Calculated properties

Task: estimate the B3LYP-D4/C-PCM result for the intermediate in the aqueous cleavage of the Si-Si bond of Si(OH)3-SiH3 (a cluster model of silicon) by water (4 further explicit waters, in pure water, associative path; at this point: adduct).
Answer: Si-Si distance (bond to the leaving group) 2.342 Å

Task: estimate the harmonic transition-state theory on optB88-vdW//rev-vdW-DF2 result for I atom transfer from adsorbed AlClI$_3$ to the Al-terminated Al$_3$Ta(110) surface, leaving AlClI$_2$* (remark: the same calculation in rev-vdW-DF2 missed its lab check on barriers; a bond is so stretched that an adsorbate may be little more than its pieces).
Answer: log10 of the forward rate constant in s⁻¹ (200 °C) 12.0, log10 of the forward rate constant in s⁻¹ (300 °C) 12.0 and log10 of the forward rate constant in s⁻¹ (400 °C) 12.0

Q: What does harmonic transition-state theory on RPBE//rev-vdW-DF2 give for the dissociation of adsorbed CH$_3$NCH into adsorbed CH$_3$NC and H on Ru(0001)?
A: The log10 of the forward rate constant in s⁻¹ (200 °C) is 7.6, the log10 of the forward rate constant in s⁻¹ (300 °C) is 8.6, the log10 of the forward rate constant in s⁻¹ (400 °C) is 9.4 and the log10 of the backward rate constant in s⁻¹ (300 °C, per site at unit coverages) is 7.0.

Task: estimate the r2SCAN-D4//ωB97X-D3(BJ) result for gaseous AsHCl2 (name: dichloroarsine) (remark: this method's mean absolute error is over its lab check's limit).
Answer: vertical ionization energy 10.11 eV

Task: estimate the r2SCAN+rVV10 result for the reaction RuO4 → RuO4* (between the inhibitors) at a full inhibitor layer of benzotriazole (bound by benzotriazole → C6H4N3* + ½ H2; 4.7 per nm²), less one molecule per cell, on bare Cu(111) surface (in-plane cell area 1.48 nm²) (remark: not checked against measurements; the inhibitors move aside, over an unknown barrier; the top may be a constrained point on the way into the layer).
Answer: transition-state energy (relative to the separated reactants) -0.54 eV

Q: What does CCSD(T)//ωB97X-D3(BJ) give for dissociative electron ionisation of an isolated H$_2$S molecule giving neutral SH, H⁺ and 2 outgoing electrons (remark: not checked against measurements)?
A: The thermochemical threshold energy at 0 K is 17.44 eV.

Q: What does r2SCAN with semicore states give for a Zn atom (bonded to 5 O at 1.94 to 2.47 Å) in indium zinc oxide (amorphous, 1 In per 3 Zn) (quenched sample no. 3, free of defects) (remark: such values missed their lab check; a learned potential made the glass)?
A: The quadrupole coupling C_Q of ⁶⁷Zn is -15.9 MHz.

Task: estimate the r2SCAN meta-GGA result for an O atom (bonded to 2 In and 2 Ga; to 1 In and 2 Ga without the defect; 3.23 Å from the defect) at an O vacancy (charge 0; the missing O was bonded to 1 In, 1 Ga and 2 Zn; nearest metals In at 1.7 Å, Ga at 1.7 Å, Zn at 2.4 Å, Zn at 2.8 Å and In at 3.6 Å) in a-InGaZnO$_4$ (remark: not checked against measurements; a learned potential made the glass; with the core hole its sign may differ).
Answer: initial-state O 1s binding-energy shift (relative to its element's mean in the defect-free film) 0.28 eV and initial-state O 1s binding-energy shift (relative to the same atom without the defect) 0.03 eV

Q: What does PBEsol on HSE06 geometries give for a B–Al defect pair (B$_\text{Si}$–Al$_\text{Si}$) in quartz (SiO$_2$) (space group P3$_2$21, No. 154) (charge -1, spin 1/2, about C1 symmetry, nucleus: Si with 4 O at 1.59 to 1.63 Å, 3.24 Å from the atom with the most spin) (remark: HSE06, which gave the structure, may spread the hole too far; the isotropic part lacks core polarization)?
A: The isotropic ²⁹Si hyperfine coupling a is 2.72 MHz and the axial ²⁹Si hyperfine coupling b (A∥ = a + 2b) is -0.44 MHz.

Q: What does r2SCAN+rVV10 give for the etch step *TiCl3 + *Cl → TiCl4(g) (the Ti is an adatom, and takes Cl from the terrace) on Ti(0001) at a terrace loading of 5.1 Cl/nm² (1.19 nm² slab cell) (remark: r2SCAN+rVV10's magnetism here may be an artefact)?
A: The Ti-Cl distance at the transition state (a bond that the reaction forms) is 2.90 Å, the Ti-Cl distance at the transition state (a bond that the reaction breaks, shortest of 3) is 2.38 Å, the Ti-Cl distance at the transition state (a bond that the reaction breaks, longest of 3) is 3.35 Å and the lower bound on the transition state's imaginary frequency is 85 cm-1.

Q: What does r2SCAN on r2SCAN+rVV10 geometries give for a free-standing (100) film of 8 cation layers cut from cubic (Fm-3m) ZrO2 (bare, held to its symmetry) (remark: not checked against measurements; keeps its phase only while its symmetry is held)?
A: The surface energy (mean of both faces) is 2.42 J/m2, the energy relative to the bulk monoclinic (P21/c) phase is 654.5 meV per cation and the magnitude of the difference between its faces' vacuum levels is 0.00 eV.

Q: What does HSE06 (partly with r2SCAN force constants) + T-matrix and Boltzmann transport give for a Br atom occupying a Ge lattice site (Br$_\text{Ge}$) in zinc-blende GeSi (space group F$\bar{4}$3m, No. 216) (ordered structure, +1 charge state, defect concentration 1×10²⁰ cm⁻³, electron-phonon scattering neglected) (remark: the same calculation in r2SCAN missed its lab check on dopants that give free carriers; rough, as its electronic state depends on the k-points; the real, disordered material conducts heat much less well; rough, as an atom is too loosely held to be harmonic)?
A: The lattice thermal conductivity at 200 K is 49.2 W/(m K), the lattice thermal conductivity at 400 K is 29.6 W/(m K) and the lattice thermal conductivity at 600 K is 22.8 W/(m K).

Q: What does HSE06 hybrid DFT give for a regular O atom near the interface of amorphous Al2O3 on amorphous InGa3Zn2O8 (6.5 Å into the amorphous InGa3Zn2O8 from interface 2, total charge +1, reaction: O-H → H on another O, sought towards the channel's middle) (remark: one path at one site in one model; the reactants have a lower arrangement; not checked against measurements)?
A: The forward barrier is 0.21 eV and the reaction energy (final less initial state) is -0.19 eV.

Task: estimate the r2SCAN meta-GGA result for oxygen vacancy near the a-Al$_2$O$_3$/a-InGaZn$_4$O$_7$ interface (6.4 Å into the amorphous InGaZn4O7 from interface 1, total charge +1, reaction: H in the O vacancy → the vacancy + H on a nearby anion) (remark: one path at one site in one model; not checked against measurements).
Answer: forward barrier 0.96 eV

Q: What does r2SCAN meta-GGA give for an extra Al atom in amorphous Hf41Si11N48 (relaxed from the largest voids, mean over sites) (remark: a learned potential made the glass)?
A: The Bader charge of Al (at the easiest hop's saddle) is 1.73 e, the Bader volume of Al (at the easiest hop's saddle) is 9.2 Å³, the magnetic moment of Al (at the easiest hop's saddle) is 0.0 μB and the distance from Al to its nearest atom (at the easiest hop's saddle) is 1.85 Å.

Q: What does harmonic transition-state theory on rev-vdW-DF2 give for the reaction SiIOC(CH3)(CHC(CH3)(O))* → acac* + SiI* on Ru/Si-terminated CsCl-type RuSi(110) (acac: acetylacetonate) (remark: this method missed its lab check on barriers)?
A: The log10 of the forward rate constant in s⁻¹ (200 °C) is 6.1, the log10 of the forward rate constant in s⁻¹ (300 °C) is 7.1, the log10 of the forward rate constant in s⁻¹ (400 °C) is 7.8 and the log10 of the backward rate constant in s⁻¹ (300 °C, per site at unit coverages) is 11.5.